Task: estimate the RPBE result for the (111) face of HfMoBe4 (F-43m) (slab: large).
Answer: adsorption energy of H by RPBE -0.87 eV, adsorption energy of S by RPBE -3.01 eV and adsorption energy of H less that of S by RPBE 2.14 eV

Task: estimate the RPBE result for the (001) face of Lu3Ni2Ga4 (Pnma) (slab: large).
Answer: adsorption energy of H by RPBE 0.14 eV, adsorption energy of S by RPBE -2.309 eV and adsorption energy of H less that of S by RPBE 2.45 eV

Q: What does RPBE give for the (103) surface of NpNi2Si2 (I4/mmm)?
A: The adsorption energy of H by RPBE is -0.36 eV, the adsorption energy of S by RPBE is -2.08 eV and the adsorption energy of H less that of S by RPBE is 1.72 eV.

Task: estimate the RPBE result for the (0001) surface of Ta2Be17 (R-3m).
Answer: adsorption energy of H by RPBE -0.66 eV, adsorption energy of S by RPBE -2.84 eV and adsorption energy of H less that of S by RPBE 2.18 eV

Task: estimate the RPBE result for the (100) face of half-Heusler magnesium silver antimonide.
Answer: adsorption energy of H by RPBE 0.17 eV, adsorption energy of OOH by RPBE 2.903 eV and adsorption energy of H less that of OOH by RPBE -2.73 eV

Q: What does RPBE give for the (0001) face of 211 MAX phase Ta2AlC?
A: The adsorption energy of H by RPBE is -1.066 eV.

Task: estimate the RPBE result for the (110) face of Heusler Cu2ZrAl (Fm-3m).
Answer: adsorption energy of H by RPBE -0.851 eV, adsorption energy of CO by RPBE -1.87 eV and adsorption energy of H less that of CO by RPBE 1.02 eV

Q: What does RPBE give for the (123) face of Pd6Ag5Sb (Immm)?
A: The adsorption energy of H by RPBE is -0.23 eV, the adsorption energy of S by RPBE is -0.756 eV and the adsorption energy of H less that of S by RPBE is 0.52 eV.

Task: estimate the RPBE result for the (10-10) face of BaMo3Se3 (P6_3/m).
Answer: adsorption energy of H by RPBE -0.21 eV, adsorption energy of OH by RPBE -1.664 eV and adsorption energy of H less that of OH by RPBE 1.45 eV

Q: What does RPBE give for the (210) face of NbNiGe (Pnma)?
A: The adsorption energy of H by RPBE is -0.66 eV, the adsorption energy of S by RPBE is -1.93 eV and the adsorption energy of H less that of S by RPBE is 1.28 eV.

Task: estimate the RPBE result for Li12Ag6In (R-3).
Answer: adsorption energy of H by RPBE -0.30 eV, adsorption energy of OH by RPBE -1.85 eV and adsorption energy of H less that of OH by RPBE 1.55 eV

Q: What does RPBE give for YZr2N3 (I4/mmm)?
A: The adsorption energy of H by RPBE is -0.13 eV.

Task: estimate the RPBE result for the (001) face of HfPd12Sn3 (P4/mmm).
Answer: adsorption energy of H by RPBE -0.29 eV, adsorption energy of S by RPBE -1.50 eV and adsorption energy of H less that of S by RPBE 1.22 eV

Task: estimate the RPBE result for the (0001) face of MAX-phase Zr2InN (slab: large).
Answer: adsorption energy of H by RPBE -1.283 eV

Task: estimate the RPBE result for the (0001) face of Nb3Fe8Pt (R3m).
Answer: adsorption energy of H by RPBE -0.65 eV

Q: What does RPBE give for the (001) surface of WNi (P21/m)?
A: The adsorption energy of H by RPBE is -0.547 eV.

Task: estimate the RPBE result for the (0001) face of delta-tungsten mononitride (P-6m2).
Answer: adsorption energy of H by RPBE -0.407 eV

Task: estimate the RPBE result for the (11-21) face of DyCuIn (P-62m).
Answer: adsorption energy of H by RPBE -0.72 eV, adsorption energy of S by RPBE -2.56 eV and adsorption energy of H less that of S by RPBE 1.84 eV

Q: What does RPBE give for the (11-21) face of Gd3Mg3In2Pb (P-62m)?
A: The adsorption energy of H by RPBE is -0.77 eV, the adsorption energy of OH by RPBE is -2.15 eV and the adsorption energy of H less that of OH by RPBE is 1.38 eV.

Q: What does RPBE give for the (10-3) face of Ni9O10 (P-1)?
A: The adsorption energy of H by RPBE is -0.64 eV, the adsorption energy of CH3 by RPBE is 1.12 eV and the adsorption energy of H less that of CH3 by RPBE is -1.76 eV.

Task: estimate the RPBE result for the (100) face of NaAlTe2 (I4/mcm).
Answer: adsorption energy of H by RPBE 1.33 eV

Q: What does RPBE give for the (101) face of iron monoaluminide (P4/mmm)?
A: The adsorption energy of H by RPBE is -0.39 eV, the adsorption energy of OH by RPBE is -0.41 eV and the adsorption energy of H less that of OH by RPBE is 0.01 eV.

Task: estimate the RPBE result for Rh4SnSb (Pmc2_1).
Answer: adsorption energy of H by RPBE -0.56 eV, adsorption energy of OH by RPBE 0.40 eV and adsorption energy of H less that of OH by RPBE -0.95 eV

Task: estimate the RPBE result for the (110) surface of AlV4Te8 (F-43m).
Answer: adsorption energy of H by RPBE 0.15 eV, adsorption energy of Cl by RPBE -0.84 eV and adsorption energy of H less that of Cl by RPBE 0.99 eV

Task: estimate the RPBE result for the (100) surface of Hf5Ge2Sb2 (Cmce).
Answer: adsorption energy of H by RPBE -0.696 eV

Q: What does RPBE give for the (010) face of Pd8Ga2Te (Imma) (slab: large)?
A: The adsorption energy of H by RPBE is -0.46 eV, the adsorption energy of S by RPBE is -1.432 eV and the adsorption energy of H less that of S by RPBE is 0.97 eV.

Task: estimate the RPBE result for the (102) surface of MgGa2SiAs4 (I-42m).
Answer: adsorption energy of H by RPBE 0.03 eV, adsorption energy of OH by RPBE -0.52 eV and adsorption energy of H less that of OH by RPBE 0.55 eV

Task: estimate the RPBE result for the (010) surface of MgPd2Sn2 (Pmmn).
Answer: adsorption energy of H by RPBE -0.13 eV, adsorption energy of OH by RPBE -0.73 eV and adsorption energy of H less that of OH by RPBE 0.60 eV

Task: estimate the RPBE result for the (001) face of Co3SnSi2 (P1).
Answer: adsorption energy of H by RPBE -0.49 eV, adsorption energy of O by RPBE 0.38 eV and adsorption energy of H less that of O by RPBE -0.87 eV

Task: estimate the RPBE result for the (110) face of MnGa4 (Im-3m).
Answer: adsorption energy of H by RPBE -0.24 eV, adsorption energy of OH by RPBE -0.49 eV and adsorption energy of H less that of OH by RPBE 0.25 eV

Task: estimate the RPBE result for the (110) face of Mg2CoIr5B2 (P4/mbm).
Answer: adsorption energy of H by RPBE -0.80 eV, adsorption energy of S by RPBE -2.209 eV and adsorption energy of H less that of S by RPBE 1.41 eV

Task: estimate the RPBE result for the (0001) face of Gd2Al3 (R-3m).
Answer: adsorption energy of H by RPBE -0.31 eV, adsorption energy of OH by RPBE -1.25 eV and adsorption energy of H less that of OH by RPBE 0.93 eV